{"formula": "SrCa₃Zn₂N₂As₂", "sg": "Pm", "xc": "DFT-PBEsol", "E_f [eV per atom]": -0.9}
{"formula": "Ag₂In₂S₃Te", "sg": "C2", "xc": "PET-OMat-S (machine-learned potential)", "E_f [eV per atom]": -0.4}
{"formula": "intermetallic Ba₂SnBi₂", "sg": "Immm", "xc": "AM05", "remark": "doubtful: it includes the strain energy of another functional's geometry", "E_f [eV per atom]": -0.7}
{"formula": "Cd4Zn2Se5Te", "sg": "P3m1", "xc": "DFT-PBEsol", "E_f [eV per atom]": -0.5}